crystal	symmetry	system	theory	remark	defect formation enthalpy ΔHf [eV]
PdCuGaO4	Imma, #74	V_Ga^{0} defect, 28-atom cell, from the pure elements	DFT (PBEsol)	-	5.76
Sn3Ge5	P-4m2, #115	V_Ge^{0} defect (next to 4 Sn), 32-atom cell, Sn-rich	DFT (r2SCAN)	-	1.94
TiTaSi4	F222, #22	Ti_Si^{0} defect (10-fold site), 36-atom cell, from the pure elements	DFT (PBEsol)	-	1.02
Sb4SSeTe4	R3m	neutral S-on-Se antisite, 40-atom cell, from the pure elements	HSE06+D3(BJ)	doubtful: it includes the strain energy of another functional's geometry	-0.01
Hf4MoC3N2	R-3m, #166	V_C^{0} defect (next to 3 Hf and 3 Mo), 30-atom cell, from the pure elements	DFT (r2SCAN)	-	0.75
ScBi3S6	P21/m	neutral Bi-on-Sc antisite, 40-atom cell, from the pure elements	MS-B86bl	doubtful: it includes the strain energy of another functional's geometry	3.89
Pt2Cu3Zn3	Pmmm, #47	V_Zn^{0} defect (site 1 of 3), 32-atom cell, from the pure elements	DFT (PBEsol)	-	1.70
Ta3Ru	Fm-3m, #225	V_Ta^{0} defect (next to 4 Ru and 4 Ta), 32-atom cell, Ru-rich	hybrid DFT (HSE06)	doubtful: it includes the strain energy of another functional's geometry	3.87
Ru6IrAg	P4/mmm, #123	O_i^{0} defect, 32-atom cell, from the pure elements	optPBE-vdW	doubtful: it includes the strain energy of another functional's geometry	0.19
ScMn4Al8	I4/mmm	neutral Al-on-Mn antisite, 26-atom cell, from the pure elements	DFT (r2SCAN)	doubtful: a missing or small moment may come from starting with too little spin, or none	0.04
MgSb4Te7	P-3m1, #164	V_Sb^{0} defect (site 1 of 2), 48-atom cell, from the pure elements	DFT (LDA)	doubtful: it includes the strain energy of another functional's geometry	2.09
CaPtAuAl2	P4/nmm, #129	Ca_Au^{0} defect, 30-atom cell, from the pure elements	DFT (r2SCAN)	-	1.61
KCdCO3F	P-6c2, #188	V_F^{0} defect, 42-atom cell, from the pure elements	hybrid DFT (HSE06)	doubtful: it includes the strain energy of another functional's geometry	5.30
AlNbCN	P3m1, #156	V_Al^{0} defect, 36-atom cell, from the pure elements	DFT (r2SCAN)	-	2.13
PdAg2GaF6	P-1, #2	Pd_Ag^{0} defect, 30-atom cell, from the pure elements	hybrid DFT (HSE06)	doubtful: it includes the strain energy of another functional's geometry	0.73
Al6P2AsSb3	P3m1, #156	P_As^{0} defect, 48-atom cell, from the pure elements	optB88-vdW	doubtful: it includes the strain energy of another functional's geometry	-0.22
Na2YScSe4	P2/m, #10	V_Y^{0} defect, 32-atom cell, from the pure elements	SCAN+rVV10	doubtful: it includes the strain energy of another functional's geometry	8.96
PtPdNi2	P4/mmm, #123	V_Pd^{0} defect, 32-atom cell, from the pure elements	DFT (PBEsol)	-	1.71
Ta3W2Mo	Cmmm, #65	Mo_Ta^{0} defect (next to 2 Mo and 6 W), 36-atom cell, from the pure elements	r²SCAN+SOC	doubtful: it includes the strain energy of another functional's geometry	0.00
AuCu5Sn4Bi2	P3m1, #156	V_Sn^{0} defect (site 2 of 4), 36-atom cell, from the pure elements	DFT (r2SCAN)	-	1.00
Rb2CaZn2S4	C2/m, #12	V_S^{0} defect (3-fold site), 36-atom cell, from the pure elements	DFT (r2SCAN)	-	3.62
tantalum(IV) carbide (TaC)	P6_3/mmc, #194	C_i^{0} defect, 36-atom cell, Ta-rich	DFT (PBEsol)	-	2.92
Zr6IrTe2	P31m	neutral Ir-on-Te antisite, 27-atom cell, from the pure elements	OFR2	doubtful: it includes the strain energy of another functional's geometry	1.07
Ti5AuIn4	P4/mmm	neutral H interstitial, 40-atom cell, from the pure elements	optB88-vdW	doubtful: it includes the strain energy of another functional's geometry	0.10